Calculated properties

Sc2UHfN4 (I4/mmm) by r2SCAN -> largest atomic moment 1.06 μB, magnetisation 0.00 T, size of the spin polarisation at Fermi level 0.0 %, lead of parallel spins over the best other order -41 meV per magnetic atom